DFT results

HSE06 run on NaIn2BiI6 [R3] finished: lattice constant a = 8.503 Å, lattice constant c = 21.53 Å
PBEsol run on (110) MoMn2Al surface [P4/mmm], 8.3 Å slab finished: mean distance to the nearest neighbour = 2.474 Å, distance between the film's outermost nuclei = 6.696 Å, shortest distance between two atoms = 2.424 Å
HSE06 run on ordered GeS0.25Se0.25Te0.5 [R3m], I replacing Te (site 1 of 2), 1/8 substitution finished: computed widest gap near the Fermi level = 0.563 eV, computed gap between filled and empty levels = 0.000 eV
HISS run on (100) SrAs surface [Immm], 11.4 Å slab finished: computed band gap = 0.56 eV
r²SCAN+D3(BJ) run on Na3VBr6 [C2] (remark: doubtful: it includes the strain energy of another functional's geometry) finished: formation energy = -1.69 eV/atom
r2SCAN run on La5Pb3S [P63/mcm], neutral native S interstitial, 36 atoms per supercell, pure elements as reference (remark: doubtful: a reported test of magnetic order or of stability may not show what is said of it) finished: formation energy = -2.16 eV
N12 run on (010) Pd4Ni2Ge2Si surface [Amm2], 21.7 Å slab (remark: doubtful: it includes the strain energy of another functional's geometry) finished: surface energy = 1.76 J/m2
HSE06 run on BaCa2As2O8 [R-3], neutral As vacancy defect, 26 atoms per supercell finished: net spin moment of the cell = 1 μB
PBEsol run on Ir3Ni [P4/mmm], Pd replacing Ni, 1/8 substitution finished: density of states within about 0.4 eV of the Fermi level = 1.155 states/eV per atom
LDA run on Ti3TaN [Pm-3m], C replacing N, 1/8 substitution finished: density of states within about 0.4 eV of the Fermi level = 0.708 states/eV per atom
optB88-vdW run on ordered Hf0.5Zr0.5SSe [C2/m], isolated sheet, 5 ML finished: electron affinity = 5.44 eV
rVV10 run on (0001) MgNiO3 surface [R-3], 18.0 Å slab (remark: doubtful: the cell may not be fully relaxed) finished: electron affinity = 6.07 eV